DFT results

Compound & Symmetry & Case & Method & Remark & Result \\
\hline
one Ni atom on free-standing pristine monolayer 1T-HfSe2 & - & - & HSE06+rVV10 on r2SCAN+rVV10 geometries & the same calculation in r2SCAN+rVV10 missed its lab check & E$_{ads}$ at the most favorable site, referenced to the isolated atom, positive for binding 3.18 eV \\
single Ir adatom on suspended graphene with a tetravacancy made by removing one C atom and its three neighbours, each of its 6 edge atoms terminated by one H & - & - & RPBE on r2SCAN+rVV10 geometries & the same calculation in r2SCAN+rVV10 missed its lab check; a lower state that displaces an atom of the sheet isn't counted & E$_{ads}$ at the most favorable site, referenced to the isolated atom, positive for binding 2.51 eV; energy at the global minimum site vs. adatom on the pristine sheet -1.86 eV \\
one Hf atom on defect-free freestanding single-layer 1T-PtSe$_2$ & - & - & r2SCAN+rVV10 & this method missed its lab check & E$_{ads}$ at the most favorable site, referenced to the isolated atom, positive for binding 7.87 eV; most favorable site energy measured from bulk hafnium -1.18 eV \\
cubic molybdenum & Im-3m & substitutional-interstitial Al-O pair (Al on the Mo site), 108-site supercell, 1.77 Å apart, sharing no host neighbours, O beside 5 Mo & PBEsol on rescaled r2SCAN geometries & not checked against measurements; the interaction reaches far, so further shells and periodic images may matter & E$_b$ (positive if bound) 1.015 eV \\
Li adatom on free-standing 1L 1H-MoS$_2$ with a MoS6 nanopore (one Mo and all six S bonded to it absent) & - & - & r2SCAN+rVV10 & this method missed its lab check; the empty opening is metastable & E$_{ads}$ at the most favorable site, referenced to the isolated atom, positive for binding 3.42 eV; ΔE$_{TS}$ for atom permeation, referenced to the gas-phase atom -3.36 eV; most favorable site energy measured from bulk lithium -1.80 eV; E$_{TS}$ for penetration vs. bulk Li -1.74 eV; energy at the global minimum site vs. adatom on the pristine sheet -1.51 eV; ΔE$_{TS}$ for passing through the sheet (ref. adatom on pristine sheet) -1.46 eV \\
one Al atom on free-standing pristine monolayer h-BN, at 4% biaxial tension & - & - & HSE06+rVV10 on r2SCAN+rVV10 geometries & the same calculation in r2SCAN+rVV10 missed its lab check & E$_{ads}$ at the most favorable site, referenced to the isolated atom, positive for binding 0.39 eV; ΔE$_{TS}$ for atom permeation, referenced to the gas-phase atom 4.45 eV \\
single W atom on suspended pristine single-layer 1H-WSe$_2$, 4% biaxial tension applied & - & - & HSE06+rVV10 on r2SCAN+rVV10 geometries & the same calculation in r2SCAN+rVV10 missed its lab check & E$_{ads}$ at the most favorable site, referenced to the isolated atom, positive for binding 5.73 eV \\
isolated Ni atom on substrate-free 1T-HfS$_2$ single layer with a cross-layer S vacancy pair on nearest-neighbour top and bottom sites & - & - & r2SCAN+rVV10 & this method missed its lab check & E$_{ads}$ at the most favorable site, referenced to the isolated atom, positive for binding 5.32 eV; ΔE$_{TS}$ for atom permeation, referenced to the gas-phase atom -3.82 eV; most favorable site energy measured from bulk nickel -0.48 eV; E$_{TS}$ for penetration vs. bulk Ni 1.03 eV; energy at the global minimum site vs. adatom on the pristine sheet -1.10 eV; ΔE$_{TS}$ for passing through the sheet (ref. adatom on pristine sheet) 0.41 eV \\
one Co atom on free-standing graphene with a divacancy whose 4 rim atoms are replaced by O & - & - & rev-vdW-DF2 on r2SCAN+rVV10 geometries & the same calculation in r2SCAN+rVV10 missed its lab check & E$_{ads}$ at the most favorable site, referenced to the isolated atom, positive for binding 1.72 eV; energy at the global minimum site vs. adatom on the pristine sheet -0.94 eV \\
one Pt atom on free-standing pristine monolayer h-BN, at 4% biaxial tension & - & - & RPBE on r2SCAN+rVV10 geometries & the same calculation in r2SCAN+rVV10 missed its lab check & E$_{ads}$ at the most favorable site, referenced to the isolated atom, positive for binding 1.30 eV; ΔE$_{TS}$ for atom permeation, referenced to the gas-phase atom 3.54 eV \\
cubic aluminium & Fm-3m & pair of substitutional ruthenium atoms on the Al sublattice, 108-site supercell, 3.12 Å apart, on lattice sites 2.82 Å apart, sharing 4 host neighbours & r²SCAN & this method missed its lab check on indium's pairs in Cu and Ag; the interaction reaches far, so further shells and periodic images may matter; may not be converged with the k-mesh & E$_b$ (positive if bound) 0.055 eV \\
Mn adatom on free-standing 1L 1H-WS$_2$ with a WS6 nanopore (one W and all six S bonded to it absent) & - & - & r2SCAN+rVV10 & this method missed its lab check; the empty opening is metastable & E$_{ads}$ at the most favorable site, referenced to the isolated atom, positive for binding 5.85 eV; most favorable site energy measured from bulk manganese -2.40 eV; energy at the global minimum site vs. adatom on the pristine sheet -5.23 eV \\
Al adatom on suspended graphene containing a divacancy (DV) & - & - & HSE06+rVV10 on r2SCAN+rVV10 geometries & the same calculation in r2SCAN+rVV10 missed its lab check & E$_{ads}$ at the most favorable site, referenced to the isolated atom, positive for binding 5.74 eV; ΔE$_{TS}$ for atom permeation, referenced to the gas-phase atom -1.92 eV; energy at the global minimum site vs. adatom on the pristine sheet -4.60 eV; ΔE$_{TS}$ for passing through the sheet (ref. adatom on pristine sheet) -0.79 eV \\
single V adatom on free-standing graphene with a divacancy whose reconstruction gives three five-membered and three seven-membered rings & - & - & RPBE on r2SCAN+rVV10 geometries & the same calculation in r2SCAN+rVV10 missed its lab check & E$_{ads}$ at the most favorable site, referenced to the isolated atom, positive for binding 2.30 eV; ΔE$_{TS}$ for atom permeation, referenced to the gas-phase atom 0.82 eV; energy at the global minimum site vs. adatom on the pristine sheet -1.65 eV; ΔE$_{TS}$ for passing through the sheet (ref. adatom on pristine sheet) 1.47 eV \\
isolated Bi atom on substrate-free 1T-SnS$_2$ single layer with a cross-layer S vacancy pair on nearest-neighbour top and bottom sites & - & - & HSE06+rVV10 on r2SCAN+rVV10 geometries & the same calculation in r2SCAN+rVV10 missed its lab check & E$_{ads}$ at the most favorable site, referenced to the isolated atom, positive for binding 2.09 eV; ΔE$_{TS}$ for atom permeation, referenced to the gas-phase atom -0.07 eV; energy at the global minimum site vs. adatom on the pristine sheet -1.18 eV; ΔE$_{TS}$ for passing through the sheet (ref. adatom on pristine sheet) 0.84 eV \\
single Se atom on freestanding graphene with a pore formed by removing one C₆ ring and replacing the 6 edge atoms with N & - & - & HSE06-D3(BJ) on r2SCAN+rVV10 geometries & barely checked against measurements & adsorption energy E$_{ads}$ at the most favourable site (referenced to the free atom, positive means bound) 1.48 eV \\
single Ir atom on freestanding 1H-WSe$_2$ monolayer with an Se divacancy formed by removing the top and bottom Se atoms of one column & - & - & HSE06+rVV10 on r2SCAN+rVV10 geometries & the same calculation in r2SCAN+rVV10 missed its lab check & E$_{ads}$ at the most favorable site, referenced to the isolated atom, positive for binding 5.37 eV; ΔE$_{TS}$ for atom permeation, referenced to the gas-phase atom -4.53 eV; energy at the global minimum site vs. adatom on the pristine sheet -2.87 eV; ΔE$_{TS}$ for passing through the sheet (ref. adatom on pristine sheet) -2.03 eV \\
1T-SnS$_2$ monolayer, free-standing, with one top-side S point vacancy and one Rh atom & - & - & HSE06+rVV10 on r2SCAN+rVV10 geometries & the same calculation in r2SCAN+rVV10 missed its lab check & E$_{ads}$ at the most favorable site, referenced to the isolated atom, positive for binding 5.74 eV; ΔE$_{TS}$ for atom permeation, referenced to the gas-phase atom -3.51 eV; energy at the global minimum site vs. adatom on the pristine sheet -1.54 eV; ΔE$_{TS}$ for passing through the sheet (ref. adatom on pristine sheet) 0.68 eV \\
single Nb atom on freestanding 1H-MoS$_2$ monolayer with an S divacancy formed by removing the top and bottom S atoms of one column & - & - & r2SCAN+rVV10 & this method missed its lab check & E$_{ads}$ at the most favorable site, referenced to the isolated atom, positive for binding 5.45 eV; ΔE$_{TS}$ for atom permeation, referenced to the gas-phase atom -1.87 eV; most favorable site energy measured from bulk niobium 1.31 eV; E$_{TS}$ for penetration vs. bulk Nb 4.89 eV; energy at the global minimum site vs. adatom on the pristine sheet -2.79 eV; ΔE$_{TS}$ for passing through the sheet (ref. adatom on pristine sheet) 0.79 eV \\
isolated Ta atom on substrate-free 1T-HfS$_2$ single layer with a cross-layer S vacancy pair on nearest-neighbour top and bottom sites & - & - & HSE06+rVV10 on r2SCAN+rVV10 geometries & the same calculation in r2SCAN+rVV10 missed its lab check & E$_{ads}$ at the most favorable site, referenced to the isolated atom, positive for binding 6.19 eV; ΔE$_{TS}$ for atom permeation, referenced to the gas-phase atom -4.03 eV; energy at the global minimum site vs. adatom on the pristine sheet -1.10 eV; ΔE$_{TS}$ for passing through the sheet (ref. adatom on pristine sheet) 1.07 eV \\
single Pd atom on a freestanding h-BN sheet, one layer thick, with one N atom removed & - & - & r2SCAN+rVV10 & this method missed its lab check & E$_{ads}$ at the most favorable site, referenced to the isolated atom, positive for binding 5.09 eV; ΔE$_{TS}$ for atom permeation, referenced to the gas-phase atom -1.31 eV; most favorable site energy measured from bulk palladium -0.65 eV; E$_{TS}$ for penetration vs. bulk Pd 3.13 eV; energy at the global minimum site vs. adatom on the pristine sheet -3.80 eV; ΔE$_{TS}$ for passing through the sheet (ref. adatom on pristine sheet) -0.01 eV \\
single In atom on freestanding 1H-MoS$_2$ monolayer with an S divacancy formed by removing the top and bottom S atoms of one column & - & - & r2SCAN+rVV10 & this method missed its lab check & E$_{ads}$ at the most favorable site, referenced to the isolated atom, positive for binding 2.56 eV; ΔE$_{TS}$ for atom permeation, referenced to the gas-phase atom 1.69 eV; most favorable site energy measured from bulk indium 0.08 eV; E$_{TS}$ for penetration vs. bulk In 4.33 eV; energy at the global minimum site vs. adatom on the pristine sheet -1.16 eV; ΔE$_{TS}$ for passing through the sheet (ref. adatom on pristine sheet) 3.09 eV \\
one Sc atom on a freestanding ML h-BN membrane with a tetra-vacancy (B site and its three nearest-neighbour sites empty) & - & - & rev-vdW-DF2 on r2SCAN+rVV10 geometries & the same calculation in r2SCAN+rVV10 missed its lab check & E$_{ads}$ at the most favorable site, referenced to the isolated atom, positive for binding 2.88 eV; energy at the global minimum site vs. adatom on the pristine sheet -2.34 eV \\
1T-ZrS$_2$ monolayer, free-standing, with one top-side S point vacancy and one Ir atom & - & - & HSE06+rVV10 on r2SCAN+rVV10 geometries & the same calculation in r2SCAN+rVV10 missed its lab check & E$_{ads}$ at the most favorable site, referenced to the isolated atom, positive for binding 6.63 eV; ΔE$_{TS}$ for atom permeation, referenced to the gas-phase atom -4.63 eV; energy at the global minimum site vs. adatom on the pristine sheet -1.50 eV; ΔE$_{TS}$ for passing through the sheet (ref. adatom on pristine sheet) 0.51 eV \\
one Au atom on free-standing monolayer h-BN with a single N vacancy & - & - & rev-vdW-DF2 on r2SCAN+rVV10 geometries & the same calculation in r2SCAN+rVV10 missed its lab check & E$_{ads}$ at the most favorable site, referenced to the isolated atom, positive for binding 3.48 eV; ΔE$_{TS}$ for atom permeation, referenced to the gas-phase atom 0.14 eV; energy at the global minimum site vs. adatom on the pristine sheet -3.11 eV; ΔE$_{TS}$ for passing through the sheet (ref. adatom on pristine sheet) 0.51 eV \\
one Zn atom on free-standing graphene with a four-atom hole (one C and its three neighbours) whose 6 rim atoms each carry one H & - & - & HSE06+rVV10 on r2SCAN+rVV10 geometries & the same calculation in r2SCAN+rVV10 missed its lab check & E$_{ads}$ at the most favorable site, referenced to the isolated atom, positive for binding 0.19 eV; ΔE$_{TS}$ for atom permeation, referenced to the gas-phase atom 1.42 eV; energy at the global minimum site vs. adatom on the pristine sheet -0.03 eV; ΔE$_{TS}$ for passing through the sheet (ref. adatom on pristine sheet) 1.57 eV \\
one K atom on free-standing monolayer GaS with one S vacancy in the upper face & - & - & rev-vdW-DF2 on r2SCAN+rVV10 geometries & the same calculation in r2SCAN+rVV10 missed its lab check & E$_{ads}$ at the most favorable site, referenced to the isolated atom, positive for binding 2.10 eV; energy at the global minimum site vs. adatom on the pristine sheet -0.95 eV \\
one Zr atom on free-standing monolayer 1H-NbS2 with two S vacancies, one in each face and as close as they can be & - & - & rev-vdW-DF2 & the same calculation in r2SCAN+rVV10 missed its lab check; a lower state that displaces an atom of the sheet isn't counted & E$_{ads}$ at the most favorable site, referenced to the isolated atom, positive for binding 7.47 eV; most favorable site energy measured from bulk zirconium -1.12 eV; energy at the global minimum site vs. adatom on the pristine sheet 0.55 eV \\
cubic iridium & Fm-3m & C_i–C_i defect pair, 108-site supercell, 2.85 Å apart, sharing 2 host neighbours, each C beside 6 Ir & PBEsol on rescaled r2SCAN geometries & not checked against measurements & E$_b$ (positive if bound) -0.210 eV \\
one Pt atom on free-standing monolayer 1H-TaS2 with one Ta vacancy & - & - & rev-vdW-DF2 & the same calculation in r2SCAN+rVV10 missed its lab check & E$_{ads}$ at the most favorable site, referenced to the isolated atom, positive for binding 8.90 eV; ΔE$_{TS}$ for atom permeation, referenced to the gas-phase atom -8.49 eV; most favorable site energy measured from bulk platinum -2.99 eV; E$_{TS}$ for penetration vs. bulk Pt -2.59 eV; energy at the global minimum site vs. adatom on the pristine sheet -4.86 eV; ΔE$_{TS}$ for passing through the sheet (ref. adatom on pristine sheet) -4.45 eV \\
cubic nickel monoaluminide & Pm-3m & pair of substitutional titanium atoms on the Al sublattice, CsCl type structure, 108-site supercell, 4.04 Å apart, on lattice sites 4.05 Å apart, sharing 2 host neighbours & RPBE on rescaled r2SCAN geometries & not checked against measurements; may not be converged with the k-mesh & E$_b$ (positive if bound) 0.037 eV \\
one Pd atom on free-standing monolayer 1T-ZrS2 with two S vacancies, one in each face and as close as they can be & - & - & r2SCAN+rVV10 & this method missed its lab check; the empty opening is metastable & E$_{ads}$ at the most favorable site, referenced to the isolated atom, positive for binding 4.87 eV; ΔE$_{TS}$ for atom permeation, referenced to the gas-phase atom -3.76 eV; most favorable site energy measured from bulk palladium -0.43 eV; E$_{TS}$ for penetration vs. bulk Pd 0.68 eV; energy at the global minimum site vs. adatom on the pristine sheet -0.93 eV; ΔE$_{TS}$ for passing through the sheet (ref. adatom on pristine sheet) 0.19 eV \\